Simulation summary

compound  symmetry  case  theory  result
monoclinic VTi3O6  #6  neutral vacancy on the oxygen sublattice (site 6 of 6), 30-atom cell  DFT (r2SCAN)  density of states within about 0.4 eV of the Fermi energy 0.350 states/eV per atom; degree of spin polarisation around EF -16.97 %; cell spin magnetic moment 2.834 μB; largest single-site spin moment (m_max) 1.592 μB
Mg3LaRh8  Cm  neutral Mg-on-Rh antisite (site 2 of 4), 36-atom cell  SG4  density of states within about 0.4 eV of the Fermi energy 0.886 states/eV per atom
trigonal Ti5TaC4Si2  #164  substitutional tungsten on the titanium site (site 1 of 3), 1 in 20  HSE12s  density of states within about 0.4 eV of the Fermi energy 0.265 states/eV per atom
AgAl  P3m1  Au substituting for Ag (site 3 of 3), 8.33% Au  rev-vdW-DF2  density of states within about 0.4 eV of the Fermi energy 0.288 states/eV per atom